First-principles data

When an O atom (bonded to 1 In, 1 Ga and 1 Zn; 2.88 Å from the defect) at an O vacancy holding two H (charge +2; as one H on metal and a hydroxyl; the missing O was bonded to 2 In, 1 Ga and 1 Zn; nearest metals Ga at 1.9 Å, Zn at 2.1 Å, In at 2.3 Å, In at 2.5 Å and Zn at 3.3 Å) in amorphous InGaZnO4 (cooled at 3 K/ps) is calculated with HSE06 on r2SCAN geometries (remark: such values missed their lab check; a learned potential made the glass; the sign means little, as η is near 1), the quadrupole coupling C_Q of ¹⁷O is 5.46 MHz.
When an O atom (bonded to 2 In and 1 Zn; 3.03 Å from the defect) at an O vacancy holding two H (charge +2; as one H on metal and a hydroxyl; the missing O was bonded to 2 In, 1 Ga and 1 Zn; nearest metals In at 2.1 Å, Zn at 2.2 Å, In at 2.2 Å, Ga at 2.4 Å and Ga at 3.7 Å) in amorphous indium gallium zinc oxide with an atomic ratio of In:Ga:Zn = 10:1:1 is calculated with r2SCAN meta-GGA (remark: such values missed their lab check; a learned potential made the glass), the quadrupole coupling C_Q of ¹⁷O is 4.60 MHz and the field-gradient asymmetry η is 0.70.
When an O atom (bonded to 4 Zn; 3.04 Å from the defect) at interstitial H (charge -1; as H on metal; nearest metals Zn at 1.6 Å, Zn at 1.7 Å, Zn at 2.6 Å, Zn at 2.6 Å and Zn at 2.8 Å) in amorphous ternary oxide containing indium and zinc in a mole ratio of 1 to 3 is calculated with LAK on r2SCAN geometries (remark: such values missed their lab check; a learned potential made the glass; usually not the lowest form at this charge; includes a lasting rearrangement of the glass), the quadrupole coupling C_Q of ¹⁷O is -1.83 MHz.
We ran r2SCAN with semicore states on an O atom (bonded to 3 Ga at 1.91 to 2.04 Å) in glassy Ga2O3 (defect-free, quenched sample 4) (remark: such values missed their lab check; a learned potential made the glass) and found that its quadrupole coupling C_Q of ¹⁷O is 4.40 MHz.
When an O atom (bonded to 1 In and 2 Zn; 2.88 Å from the defect) at interstitial H (charge -1; as H on metal; nearest metals Zn at 1.7 Å, In at 2.0 Å, Zn at 2.5 Å, Ga at 3.1 Å and Zn at 3.1 Å) in amorphous indium gallium zinc oxide with an atomic ratio of In:Ga:Zn = 1:1:2 is calculated with HSE06 on r2SCAN geometries (remark: such values missed their lab check; a learned potential made the glass; usually not the lowest form at this charge; the sign means little, as η is near 1), the quadrupole coupling C_Q of ¹⁷O is -4.45 MHz.
When an O atom (bonded to 3 In and 1 Zn; to 3 In without the defect; 2.71 Å from the defect) at interstitial H (charge -1; as H on metal; nearest metals In at 1.9 Å, In at 2.0 Å, In at 2.7 Å, In at 2.9 Å and In at 3.4 Å) in amorphous In-Zn oxide (In:Zn = 5:1) is calculated with r2SCAN meta-GGA (remark: such values missed their lab check; a learned potential made the glass; usually not the lowest form at this charge; includes a lasting rearrangement of the glass), the quadrupole coupling C_Q of ¹⁷O is 3.38 MHz and the field-gradient asymmetry η is 0.89.
We ran HSE06 on r2SCAN geometries on an O atom (of a hydroxyl; neighbours Ga at 1.89 Å (which has 4 O), Ga at 2.19 Å (5 O); H at 0.999 Å; 1.0 Å from the defect) at an O vacancy holding two H (charge +2; as one H on metal and a hydroxyl; the missing O was bonded to 1 In, 2 Ga and 1 Zn; nearest metals Ga at 1.7 Å, Ga at 2.2 Å, In at 2.4 Å, Zn at 2.5 Å and Zn at 3.6 Å) in amorphous In-Ga-Zn oxide (In:Ga:Zn = 1:2:1) (remark: such values missed their lab check; a learned potential made the glass) and found that its quadrupole coupling C_Q of ¹⁷O is 5.43 MHz and its field-gradient asymmetry η is 0.52.
We ran HSE06 on r2SCAN geometries on an O atom (neighbours Ga at 1.87 Å (which has 3 O), Ga at 1.90 Å (5 O), Ga at 1.96 Å (5 O); 3.82 Å from the defect) at an O vacancy holding one H (charge -1; as H on metal; the missing O was bonded to 1 In and 2 Ga; nearest metals Ga at 2.0 Å, In at 2.1 Å, Ga at 2.2 Å, Ga at 2.6 Å and Ga at 3.4 Å) in amorphous indium gallium zinc oxide with an atomic ratio of In:Ga:Zn = 2:3:1 (remark: such values missed their lab check; a learned potential made the glass; it may ionize in a larger cell; metals trap two of the electrons, and in HSE06 such forms are almost never as stable as charge +1) and found that its quadrupole coupling C_Q of ¹⁷O is 3.25 MHz and its field-gradient asymmetry η is 0.71.
We ran HSE06 on r2SCAN geometries on an O atom (bonded to 3 In and 1 Ga; 3.90 Å from the defect) at an O vacancy holding two H (charge +2; as one H on metal and a hydroxyl; the missing O was bonded to 2 In, 1 Ga and 1 Zn; nearest metals Ga at 1.9 Å, Zn at 2.4 Å, In at 2.7 Å, In at 3.0 Å and In at 3.7 Å) in amorphous In-Ga-Zn oxide (In:Ga:Zn = 3:2:1) (remark: such values missed their lab check; a learned potential made the glass) and found that its quadrupole coupling C_Q of ¹⁷O is 3.45 MHz.
When an O atom (bonded to 4 Zn; 3.60 Å from the defect) at interstitial H (charge +1; as a hydroxyl; nearest metals Ga at 2.5 Å, Zn at 2.5 Å, Zn at 2.5 Å, Zn at 2.6 Å and Zn at 2.9 Å) in amorphous indium gallium zinc oxide with an atomic ratio of In:Ga:Zn = 1:1:4 is calculated with r2SCAN meta-GGA (remark: such values missed their lab check; a learned potential made the glass), the quadrupole coupling C_Q of ¹⁷O is 1.29 MHz and the field-gradient asymmetry η is 0.65.
When an O atom (bonded to 3 Ga; to 1 In and 3 Ga without the defect; 2.81 Å from the defect) at an O vacancy holding one H (charge -1; as H on metal; the missing O was bonded to 1 In and 2 Ga; nearest metals Ga at 1.7 Å, In at 1.8 Å, Ga at 2.3 Å, Ga at 3.2 Å and Ga at 3.3 Å) in amorphous indium gallium zinc oxide with an atomic ratio of In:Ga:Zn = 1:4:1 is calculated with HSE06 on r2SCAN geometries (remark: such values missed their lab check; a learned potential made the glass; metals trap two of the electrons, and in HSE06 such forms are almost never as stable as charge +1; the sign means little, as η is near 1), the quadrupole coupling C_Q of ¹⁷O is -3.01 MHz.
When an O atom (bonded to 1 In, 1 Ga and 2 Zn at 1.86 to 2.13 Å) in amorphous In-Ga-Zn oxide (In:Ga:Zn = 3:1:1) (defect-free, quenched sample 4) is calculated with r2SCAN with semicore states (remark: such values missed their lab check; a learned potential made the glass), the quadrupole coupling C_Q of ¹⁷O is -1.70 MHz.
When an O atom (bonded to 3 In at 2.09 to 2.11 Å) in amorphous In2O3 (defect-free, quenched sample 1) is calculated with r2SCAN with semicore states (remark: such values missed their lab check; a learned potential made the glass), the quadrupole coupling C_Q of ¹⁷O is 5.74 MHz.
We ran r2SCAN meta-GGA on an O atom (bonded to 2 In and 1 Ga; 3.21 Å from the defect) at an O vacancy (charge 0; the missing O was bonded to 1 In and 2 Ga; nearest metals Ga at 1.4 Å, Ga at 1.6 Å, In at 2.6 Å, In at 3.8 Å and In at 3.9 Å) in amorphous ternary oxide containing indium and gallium in a mole ratio of 1 to 1 (remark: such values missed their lab check; a learned potential made the glass) and found that its quadrupole coupling C_Q of ¹⁷O is 5.50 MHz and its field-gradient asymmetry η is 0.56.
When an O atom (bonded to 2 In and 2 Ga at 1.94 to 2.23 Å) in amorphous ternary oxide containing indium and gallium in a mole ratio of 2 to 1 (defect-free, quenched sample 2) is calculated with r2SCAN meta-GGA (remark: such values missed their lab check; a learned potential made the glass; the sign means little, as η is near 1), the quadrupole coupling C_Q of ¹⁷O is 1.11 MHz and the field-gradient asymmetry η is 0.91.
When an O atom (bonded to 3 In and 1 Ga at 1.99 to 2.21 Å) in amorphous In-Ga-Zn oxide (In:Ga:Zn = 4:2:3) (defect-free, quenched sample 4) is calculated with r2SCAN with semicore states (remark: such values missed their lab check; a learned potential made the glass), the quadrupole coupling C_Q of ¹⁷O is 2.01 MHz.
We ran LAK on r2SCAN geometries on an O atom (bonded to 1 In and 2 Zn; 2.90 Å from the defect) at an O vacancy holding one H (charge +1; as H on metal; the missing O was bonded to 1 In, 1 Ga and 1 Zn; nearest metals Ga at 1.8 Å, Zn at 2.0 Å, In at 2.5 Å, Zn at 3.3 Å and In at 3.8 Å) in amorphous indium gallium zinc oxide with an atomic ratio of In:Ga:Zn = 5:1:6 (remark: such values missed their lab check; a learned potential made the glass) and found that its quadrupole coupling C_Q of ¹⁷O is 2.99 MHz.
We ran LAK on r2SCAN geometries on an O atom (bonded to 2 In and 1 Ga; 3.30 Å from the defect) at interstitial H (charge -1; as H on metal; nearest metals In at 1.7 Å, Ga at 1.9 Å, Zn at 2.9 Å, Ga at 3.0 Å and Ga at 3.2 Å) in amorphous indium gallium zinc oxide with an atomic ratio of In:Ga:Zn = 3:1:2 (remark: such values missed their lab check; a learned potential made the glass; usually not the lowest form at this charge) and found that its quadrupole coupling C_Q of ¹⁷O is 5.15 MHz.
We ran LAK on r2SCAN geometries on an O atom (bonded to 4 Zn; 3.28 Å from the defect) at interstitial H (charge +1; as a hydroxyl; nearest metals Zn at 2.5 Å, Zn at 2.5 Å, In at 2.7 Å, Ga at 2.9 Å and Zn at 3.0 Å) in amorphous indium gallium zinc oxide with an atomic ratio of In:Ga:Zn = 1:3:6 (remark: such values missed their lab check; a learned potential made the glass; the structure isn't a minimum in HSE06) and found that its quadrupole coupling C_Q of ¹⁷O is -2.37 MHz.
We ran r2SCAN meta-GGA on an O atom (neighbours In at 2.08 Å (which has 5 O), In at 2.17 Å (5 O), In at 2.20 Å (6 O), In at 2.43 Å (6 O); 2.42 Å from the defect) at interstitial H (charge -1; as H on metal; nearest metals In at 1.8 Å, In at 1.9 Å, Ga at 2.8 Å, Ga at 3.0 Å and Ga at 3.7 Å) in amorphous ternary oxide containing indium and gallium in a mole ratio of 3 to 1 (remark: such values missed their lab check; a learned potential made the glass; usually not the lowest form at this charge) and found that its quadrupole coupling C_Q of ¹⁷O is 2.98 MHz and its field-gradient asymmetry η is 0.66.
We ran HSE06 on r2SCAN geometries on an O atom (bonded to 1 In and 2 Ga at 1.89 to 2.17 Å) in amorphous In-Ga-Zn oxide (In:Ga:Zn = 2:1:1) (defect-free, quenched sample 5) (remark: such values missed their lab check; a learned potential made the glass) and found that its quadrupole coupling C_Q of ¹⁷O is 5.93 MHz.
We ran HSE06 on r2SCAN geometries on an O atom (bonded to 1 In and 3 Zn; 2.76 Å from the defect) at an O vacancy (charge +2; the missing O was bonded to 4 Zn; nearest metals Zn at 2.0 Å, Zn at 2.4 Å, Zn at 2.4 Å, Zn at 2.5 Å and Zn at 3.2 Å) in amorphous In-Zn oxide (In:Zn = 1:5) (remark: such values missed their lab check; a learned potential made the glass; includes a lasting rearrangement of the glass) and found that its quadrupole coupling C_Q of ¹⁷O is -1.07 MHz.
We ran HSE06 on r2SCAN geometries on an O atom (bonded to 4 In; 3.66 Å from the defect) at interstitial H (charge +1; as a hydroxyl; nearest metals Ga at 2.4 Å, In at 2.5 Å, Ga at 2.7 Å, Ga at 2.8 Å and In at 3.2 Å) in amorphous indium gallium zinc oxide with an atomic ratio of In:Ga:Zn = 2:2:1 (remark: such values missed their lab check; a learned potential made the glass; the sign means little, as η is near 1) and found that its quadrupole coupling C_Q of ¹⁷O is -2.02 MHz.
We ran r2SCAN with semicore states on an O atom (bonded to 2 In and 2 Zn at 1.98 to 2.16 Å) in amorphous indium gallium zinc oxide with an atomic ratio of In:Ga:Zn = 2:1:3 (defect-free, quenched sample 1) (remark: such values missed their lab check; a learned potential made the glass) and found that its quadrupole coupling C_Q of ¹⁷O is 1.77 MHz.
We ran LAK on r2SCAN geometries on an O atom (bonded to 2 Ga; 2.79 Å from the defect) at an O vacancy (charge 0; the missing O was bonded to 1 Ga and 3 Zn; nearest metals Zn at 1.5 Å, Ga at 1.7 Å, Zn at 1.8 Å, Zn at 2.5 Å and Ga at 3.3 Å) in amorphous ternary oxide containing gallium and zinc in a mole ratio of 1 to 1 (remark: such values missed their lab check; a learned potential made the glass) and found that its quadrupole coupling C_Q of ¹⁷O is -4.40 MHz.